Simulation summary

| compound | space group | method | net magnetization [μ_B/atom] |
|---|---|---|---|
| tetragonal InSrLiP2 | I-4m2, no. 119 | hybrid DFT (HSE06) | 0.00 |